First-principles data

Hf2Te3S3, free-standing 2D crystal / r²SCAN (remark: doubtful) / work function 4.9 eV
Sr4Sb4BiP3 (I4mm) / MACE-MPA-0 (machine-learned potential) (remark: doubtful: the cell and its end members may not have kept one structure) / mixing energy relative to SrSbP and SrSbBi in the P4/nmm structure 32.76 meV/atom
MoWTe4, phosphorus on the tellurium site (P(Te)) (site 2 of 4) in a sheet, 4.17% P doping / GGA-PBEsol / electronic density of states near the Fermi level (within about 0.4 eV) 0.271 states/eV per atom
Ga4AlP5 (Imm2), (100) surface, 5.8 Å film / HSE06@PBE / IP 5.9 eV
Al2CS (R3m), (11-20) slab, 6.9 Å thick film / LDA / IP 4.9 eV
SnTi3 (Pm-3m), neutral tin vacancy (V(Sn)), supercell of 32 atoms / GGA-PBEsol / electronic density of states near the Fermi level (within about 0.4 eV) 1.390 states/eV per atom
thortveitite-type Y2Si2O7 / r²SCAN / ΔEf -3.5 eV per atom
V5TaN6 (P-62m) / r²SCAN / electronic density of states near the Fermi level (within about 0.4 eV) 0.305 states/eV per atom
AlGaSb2 (R3m), neutral antimony-on-gallium antisite defect (Sb(Ga)), supercell of 28 atoms / optB88-vdW / computed max. energy gap near EF 0.386 eV / computed energy gap between occupied and unoccupied states 0.386 eV
Ni, (111) surface slab, approximately 14 Å thick, with Pd on the outermost Ni sites / GGA-PBEsol / electronic density of states near the Fermi level (within about 0.2 eV) 1.405 states/eV per atom / degree of spin polarisation around EF -72.65 % / largest atomic spin magnetic moment 0.732 Bohr magnetons
PtNi (P-6m2), (11-20) slab, 6.7 Å thick film / PET-OMat-S (machine-learned potential) / surface energy γ 2.2 J/m^2
Ga2NAs (R3m), antimony on the arsenic site (Sb(As)), 1 in every 7 substituted / vdW-DF-C09 / electronic density of states near the Fermi level (within about 0.4 eV) 0.165 states/eV per atom
hexagonal TaB2, niobium on the tantalum site (Nb(Ta)), 12.5% Nb doping / SCAN / electronic density of states near the Fermi level (within about 0.4 eV) 0.301 states/eV per atom
In2NP (R3m), neutral nitrogen vacancy (V(N)), supercell of 28 atoms / GGA-PBE / electronic density of states near the Fermi level (within about 0.4 eV) 0.194 states/eV per atom
PtZrP2F2 (Pm), free-standing 2D crystal, thickness of 2 layers / PBE+D3(BJ) / cleaving energy 0.3 J/m^2
TaSiC2 (P63mc), (10-10) surface, 8.3 Å film / PET-MAD-S 1.6 (machine-learned potential) / surface energy γ 1.8 J/m^2